Computed values

vanadium ferrite (Pmma); r²SCAN (remark: the magnetic order is undecided); site magnetic moment (max.) 3.59 Bohr magnetons; magnetic polarization J 0.00 T; Fermi-level spin polarization magnitude 0.0 %; magnetic energy difference ΔE = E_other − E_FM (lowest-energy other order) -181 meV per magnetic atom; vs observed: Fe2VO4 (spinel, Fd-3m): saturation moment per atom = 0.103 μB (4.2 K, at 11 kG, vibrating coil magnetometer)
Hg2ThOF6 (Fd-3m); r²SCAN; density 8.53 g cm⁻³; ΔE vs. competing phases 105 meV atom⁻¹; cohesive energy (E_coh) 4.19 eV/atom